DFT results

- gaseous Hf(NH2)3, name: triamidohafnium: ωB97M-V//ωB97X-D3(BJ) Hf 6s contribution to the orbital occupied by the extra electron at the optimized anion geometry 42 %, Hf 5d contribution to the orbital occupied by the extra electron at the optimized anion geometry 38 %, fraction of the relaxed anion's excess-electron orbital outside the occupied free-atom shells 13 %, √⟨r²⟩ of the excess-electron orbital at the anion's equilibrium structure 2.6 angstrom